First-principles data

With r2SCAN meta-GGA, we obtain for neutral V_{Te} in tetragonal MgTe [P4_2/mnm] (32-atom supercell, Mg-rich conditions) an E_form of 1.98 eV.

With HSE06 hybrid DFT, we obtain for Rb2NaAlH6 [Fm-3m] a calculated largest E_g near the Fermi energy of 3.287 eV and a calculated gap between the highest occupied and lowest unoccupied levels of 3.287 eV.